Calculated properties

When bis(ethylcyclopentadienyl)ruthenium adsorbed on a full inhibitor layer of trimethoxy(propyl)silane (bound by Si(nPr)(OMe)3 + H* → SiC5H13O2* + CH4O; 2.5 per nm²), less one molecule per cell, on amorphous HfO2 with 6.7 OH per nm² (1.19 nm² cell) is calculated with transition-state theory on optB88-vdW//r2SCAN+rVV10 (remark: not checked against measurements; one patch of a glass that a learned potential made; with estimated vibrations), the Arrhenius activation energy of molecular desorption at 250 °C is 1.15 eV, the lg(k_des/s⁻¹), molecular desorption, T = 150 °C is 4.5, the lg(k_des/s⁻¹), molecular desorption, T = 250 °C is 7.1 and the lg(k_des/s⁻¹), molecular desorption, T = 350 °C is 8.9.
We ran harmonic transition-state theory on optB88-vdW//rev-vdW-DF2 on cleavage of hydrogen from surface-bound SiHF3, with SiF3 and H both staying adsorbed, on tetragonal WSi2(112) terminated by silicon (remark: the same calculation in rev-vdW-DF2 missed its lab check on barriers) and found that its base-10 logarithm of the forward reaction rate constant in s⁻¹ at 200 °C is 5.7, its base-10 logarithm of the forward reaction rate constant in s⁻¹ at 300 °C is 6.7, its base-10 logarithm of the forward reaction rate constant in s⁻¹ at 400 °C is 7.4, its log10 of the reverse reaction rate per site in s⁻¹ at unit coverages and 300 °C is -1.9 and its log10 of the reactive sticking probability at 300 °C is -6.2.
When the reaction Ru(PhEt)(Et-chd) → Ru(PhEt)* + Et-chd (Ru(PhEt)(Et-chd) = (1-ethyl-1,4-cyclohexadiene)(ethylbenzene)ruthenium) on SiOCH, modeled as methylated amorphous SiO2 with 2.8 Si-CH3 and 1.4 OH per nm² (1.45 nm² surface unit cell) is calculated with rev-vdW-DF2//r2SCAN+rVV10 (remark: r2SCAN+rVV10 missed its lab check on barriers; a lower path may exist; from a constrained structure, not a true saddle; one patch of a glass that a learned potential made; the slab may have a lower form), the barrier height measured from the adsorbed state is 1.90 eV and the energy of the transition state with respect to the separated reactants is 1.12 eV.
We ran LDA on erbium-doped wurtzite AlN (4.17% of cation sites) (cell and ions relaxed to zero stress, single Al46Er2N48 SQS cell) (remark: the same calculation in HSE06 missed its lab check; 4f levels left out) and found that its calculated electronic band gap (counting any defect levels) is 4.21 eV.
When an M-phase (P21/c) Hf0.5Zr0.5O2 (111) film with 5 layers of metal ions and vacuum on both sides (alternating Hf and Zr planes, 4 O replaced by NH per 49 Å² cell on each surface) is calculated with one-shot HSE06 on r2SCAN+rVV10 orbitals and geometries (remark: not checked against measurements; sensitive to the arrangement of H; the k-mesh can miss a band edge), the electron affinity from the bulk band edge for the surface with the higher vacuum level is 0.95 eV and the depth of the bulk conduction band minimum below vacuum on the lower-vacuum-level side is 0.92 eV.
We ran HSE06 on r2SCAN geometries on an O atom (bonded to 3 Ga; 3.77 Å from the defect) at interstitial H (charge -1; as H on metal; nearest metals Ga at 1.6 Å, Ga at 2.3 Å, Ga at 2.6 Å, Ga at 2.7 Å and Ga at 3.1 Å) in amorphous Ga2O3 (remark: such values missed their lab check; a learned potential made the glass; usually not the lowest form at this charge; includes a lasting rearrangement of the glass) and found that its ¹⁷O quadrupolar coupling constant C_Q is 5.84 MHz.
We ran r2SCAN on nitrogen incorporated in place of oxygen in an amorphous oxide of In, Ga and Zn in the atomic ratio 5:1:3 (parent site O, CN = 3: Zn (1.99 Å), In (2.05 Å), In (2.09 Å)) (remark: a learned potential made the glass; not checked against measurements, and a related check on crystals missed; the RPA puts such levels lower in energy; one site in one model; in a larger cell the conduction band may take its electrons) and found that its transition level (-1/+1) below E_c is 0.36 eV.
When wurtzite GaN with Ca on 16.7% of the cation sites and Hf on 16.7% of the cation sites ((0001) film at +2% biaxial strain, one quasi-random Ga32Ca8Hf8N48 cell, single domain) is calculated with r2SCAN+rVV10, the e33^clamped-ion is -0.69 C m⁻², the e33^int is 2.59 C m⁻² and the clamped-ion C33 is 339 GPa.
We ran HSE06 on r2SCAN geometries on an O atom (bonded to 1 In, 1 Ga and 2 Zn; to 1 In, 1 Ga and 1 Zn without the defect; 3.80 Å from the defect) at interstitial H (charge +1; as a hydroxyl; nearest metals In at 2.6 Å, Zn at 2.6 Å, In at 2.6 Å, Ga at 2.7 Å and Zn at 2.9 Å) in non-crystalline InGaZnO4 formed by cooling at 3 kelvin per picosecond (remark: such values missed their lab check; a learned potential made the glass; includes a lasting rearrangement of the glass; the sign means little, as η is near 1) and found that its ¹⁷O quadrupolar coupling constant C_Q is 2.49 MHz.
We ran r2SCAN-D4/SMD//B3LYP-D4 on HF-mediated Si–O bond scission in the SiO2 model cluster Si(OSiH3)2Cl-OSiH3 in water (3 extra explicit H2O, [etchant] = 1 M, associative pathway) (remark: this method missed its lab check) and found that its G_rel of the reactant complex (RC) at 25 °C, with the infinitely separated reactants set to zero is 31.5 kJ mol⁻¹, its ΔG‡(TS1) relative to separated reactants (Si–F formation + 2 H transfers, 25 °C) is 49.4 kJ mol⁻¹, its free energy of intermediate 1 (adduct) at 25 °C with respect to the separated reactants is 27.3 kJ mol⁻¹, its ΔG(separated reactants → TS2) at 25 °C (H transfer) is 41.1 kJ mol⁻¹, its relative Gibbs energy of TS3 (Si-O scission, 25 °C, separated reactants = 0) is 53.7 kJ mol⁻¹ and its Gibbs free energy of the product complex relative to the separated reactants at 25 °C is 37.5 kJ mol⁻¹.
When silicon diffusing by the vacancy mechanism in Ru [P6_3/mmc, #194] (substitutional on the Ru site, paired with V_Ru) is calculated with r2SCAN (remark: this method missed its lab check on differences between solutes), the activation energy of diffusion with equilibrium vacancies is 4.26 eV and the E_a for diffusion at constant c_v is 1.44 eV.
When the bcc Mo(110) / B20 CoSi(001) junction (listed from the bottom up, matched at 8:3 surface cells, strained by up to 2.2%, each crystal's close-packed rows turned from the last one's by 10°) is calculated with r2SCAN (remark: an idealized interface), the interlayer spacing between the lower Mo and the upper CoSi is 2.39 angstrom, the shortest Mo-Si distance between the lower Mo and the upper CoSi is 2.41 angstrom and the shortest Mo-Co distance between the lower Mo and the upper CoSi is 2.37 angstrom.